First-principles data

| Formula | Space group | Method | Computed bandgap [eV] |
|---|---|---|---|
| Zr5Te6 | P-3m1 | r2SCAN meta-GGA | 0.00 |
| Zr3MoN6 | Cmc21 | G0W0 with spin-orbit coupling | 2.41 |